Simulation summary

## C12H14Cl2O5S (P-1, No. 2)
r²SCAN+rVV10 shifted to the HSE06 gap results
refractive index at 589 nm (at 11° from b): 1.65
refractive index at 589 nm (at 12° from a): 1.87
refractive index at 589 nm (at 34° from c): 1.89

## Cl4H2Ra (Fddd, No. 70)
r²SCAN+rVV10 results
energy above hull: 59 meV/atom
cohesive energy: 3.23 eV/atom
density: 3.33 g/cm³
formation energy with spin-orbit coupling: -1.574 eV/atom

## Cu4Si4Y3 (Immm, No. 71)
r2SCAN results
colour CIELAB (L*): 70
colour CIELAB (a*): 7
colour CIELAB (b*): 6
colour CIELAB (C*): 9

## LiMg2ScSe4 (P2/m, No. 10)
r²SCAN shifted to the HSE06 gap results
theoretical onset above band gap: 0.29 eV
onset of direct absorption at 10 per μm: 3.27 eV
direct absorption at 589 nm: 0.64 per μm
efficiency of an ideal solar cell 0.5 μm thick by direct absorption: 15.4 %

## LaPt2Sr (P4/mmm, No. 123)
r2SCAN results
reflectance (450 nm): 48 %
reflectance (550 nm): 49 %
reflectance (633 nm): 49 %
reflectance (650 nm): 48 %

## Nd6Mg23C (Fm-3m)
r2SCAN results
remark: metallic, and in good metals electrons carry most of the heat
bulk over shear modulus: 1.64
longitudinal sound speed: 4.91 km/s
transverse sound speed: 2.85 km/s
mean sound speed: 3.16 km/s
Debye temperature: 323 K
minimum lattice thermal conductivity: 0.69 W/(m K)

## MgRh9V2 (P4/mmm, No. 123)
r2SCAN results
plasma frequency: 4.86 eV
rms Fermi velocity: 3.91 ×10⁵ m/s
resistivity times mean free path: 9.32 ×10⁻¹⁶ Ω m²
lowest plasma frequency: 4.07 eV
highest plasma frequency: 5.21 eV
resistivity times mean free path along best axis: 8.01 ×10⁻¹⁶ Ω m²

## AcBi2K3S6 (C2/m, No. 12)
r²SCAN shifted to the HSE06 gap+SOC results
theoretical onset above band gap: 0.17 eV
onset of direct absorption at 10 per μm: 2.70 eV
direct absorption at 589 nm: 0.00 per μm
efficiency of an ideal solar cell 0.5 μm thick by direct absorption: 11.1 %

## Mg3ScZr2 (C2/m, No. 12)
r2SCAN results
interband ε2 (0.5 eV): 92
interband ε2 (0.75 eV): 54
interband ε2 (1 eV): 46
interband ε2 (1.25 eV): 34
interband ε2 (1.5 eV): 30
interband ε2 (2 eV): 21

## AuMoZr6 (I4/mmm, No. 139)
r2SCAN results
permittivity at 633 nm (ε1): -4.2
permittivity at 633 nm (ε2): 27

## PtS6Te2 (C2/m, No. 12)
r²SCAN+rVV10 results
gap slope with pressure: -136 meV/GPa
theoretical gap slope with log volume: 2.76 eV
theoretical least direct gap slope with log volume: 3.14 eV
hydrostatic bulk modulus: 20.2 GPa

## Sc4BiAs2 (Cmcm)
r2SCAN results
field gradient Vzz (Bi): -22.3 ×10²¹ V/m²
field gradient's asymmetry (Bi): 0.58
quadrupole coupling size (Bi): 227 MHz
highest NQR line (Bi): 36.8 MHz
field gradient Vzz (As): -2.08 ×10²¹ V/m²
field gradient's asymmetry (As): 0.23

## Ba8HfTi7O24 (I4mm)
GW (G0W0@r²SCAN) results
theoretical band gap: 3.60 eV

## Cs2U3ReO12 (R-3m)
r²SCAN+U shifted to the HSE06 gap results
theoretical onset above band gap: 1.19 eV
onset of direct absorption at 10 per μm: 4.08 eV
direct absorption at 589 nm: 0.00 per μm
efficiency of an ideal solar cell 0.5 μm thick by direct absorption: 2.1 %

## manganese trifluoride (C2/c, No. 15)
r²SCAN+U results
field gradient Vzz (Mn): -4.40 ×10²¹ V/m²
field gradient's asymmetry (Mn): 0.83
quadrupole coupling size (Mn): 35.1 MHz
highest NQR line (Mn): 9.56 MHz

## CuSe4Sn2Sr (Cmcm, No. 63)
r²SCAN+rVV10 results
field gradient Vzz (Sr): 3.05 ×10²¹ V/m²
field gradient's asymmetry (Sr): 0.93
quadrupole coupling size (Sr): 22.5 MHz
highest NQR line (Sr): 3.47 MHz
field gradient Vzz (Cu): -2.25 ×10²¹ V/m²
field gradient's asymmetry (Cu): 0.60

## InZr5 (Cmmm, No. 65)
r2SCAN results
bulk modulus: 96 GPa

## AcCs3Se6U2 (C2/m, No. 12)
r²SCAN+rVV10 results
theoretical least direct gap: 0.23 eV

## F7In2Zn2 (C2/m, No. 12)
r2SCAN results
quadrupole coupling size (In): 279 MHz
highest NQR line (In): 46.2 MHz

## In2PtTi (Cmcm, No. 63)
r2SCAN results
volume: 19.7 Å³/atom

## GeIr2Y2 (C2/c, No. 15)
r2SCAN results
states at the Fermi level: 0.66 per eV per atom

## Cu4Pd4Zn (I4/mmm, No. 139)
r2SCAN results
colour CIELAB (L*): 82
colour CIELAB (a*): 1
colour CIELAB (b*): 7
colour CIELAB (C*): 7

## BeK2S2 (Ibam, No. 72)
r2SCAN results
energy above hull: 0.0 meV/atom
cohesive energy: 3.62 eV/atom
density: 2.14 g/cm³

## Gd2Cr2C3 (C2/m)
r2SCAN results
band centre from the Fermi level (filled shells, C 2p): -3.53 eV